DFT results

When the band of the Ir-C stretch of CH2 bonded to C and Ir (one mode per cell) at the reacting site after the step ZnEt2 → ZnEt* + Et* on uncovered (111) face of iridium (cell covering 1.0 square nanometres) is calculated with r²SCAN+rVV10 (remark: noisy force constants; the product may have lower forms), the Cartesian IFC between the bonded atoms in the bond direction is 6.4 eV/Å².